Calculated properties

formula, symmetry, system, theory, result
orthorhombic In5As2Sb3, "Imm2, no. 44", -3% (001) biaxial strain, r2SCAN, energy relative to the unstrained structure 13.15 meV/atom; average in-plane stress (tensile positive) -2.242 GPa
orthorhombic SiS2 (silicon disulfide), "Pna21, no. 33", "+1.5% biaxial strain parallel to (001), zero out-of-plane strain", SCAN+rVV10, energy relative to the unstrained structure 2.215 meV/atom; average in-plane stress (tensile positive) 1.307 GPa
B4PAs2Sb, R3m, "+1% biaxial strain in the (11-20) plane, other dimensions held", GFN1-xTB (tight binding), energy relative to the unstrained structure 3.181 meV/atom; average in-plane stress (tensile positive) 3.641 GPa
LiLuC2O6, R-3, +1.6% uniaxial strain along [0001], r2SCAN+D4, energy relative to the unstrained structure 0.716 meV/atom; stress along the uniaxial loading direction (positive for tension) 1.379 GPa